At the DFT-PBEsol level, Nb₄Ga₂BC (space group P3̄1m, No. 162) shows a formation energy per atom of -0.59 eV/atom.